Q: What does one-shot HSE06 on r2SCAN+rVV10 orbitals and geometries give for a substrate-free HfO<sub>2</sub> film 5 cation layers thick, cut parallel to the (111) plane of the cubic Fm-3m crystal (at +1.5% biaxial strain, bare, held to its symmetry) (remark: not checked against measurements; keeps its phase only while its symmetry is held; the k-mesh can miss a band edge)?
A: The ionisation energy (mean of both faces) is 7.78 eV, the electron affinity (mean of both faces) is 2.15 eV and the calculated band gap (counting any surface states) is 5.62 eV.

Q: What does HSE06 on r2SCAN+rVV10 geometries give for a substrate-free ZrO<sub>2</sub> film with a thickness of 6 cation layers, cut parallel to the (001) plane of the polar Pca21 crystal (polar axis c, with 3 H2O taken up on each face per 27 Å² cell, faces named by its polarization as cut) (remark: not checked against measurements; the film left that phase as it relaxed, and what it became depends on the search; some molecules are loosely bound and turn easily; sensitive to the arrangement of H; the k-mesh can miss a band edge)?
A: The ionisation energy (polarization's positive face) is 6.78 eV, the ionisation energy (polarization's negative face) is 5.93 eV, the electron affinity (polarization's positive face) is 1.67 eV, the electron affinity (polarization's negative face) is 0.82 eV and the calculated band gap (counting any surface states) is 5.11 eV.

Q: What does HSE06 on r2SCAN+rVV10 geometries give for an antipolar Pbca Hf<sub>0.5</sub>Zr<sub>0.5</sub>O<sub>2</sub> (010) slab in vacuum (4 cation layers) (indexed on a 10.0 × 5.2 × 5.1 Å cell, Hf and Zr in alternate planes, bare) (remark: this method missed its lab check; the k-mesh can miss a band edge)?
A: The ionisation energy (from the bulk band edge, mean of both faces) is 9.83 eV.